Calculated properties

Ca3La12Ni5N15(010) surface (space group P2, no. 3)
functional: DFT (r2SCAN)
surface energy: 0.9 J/m2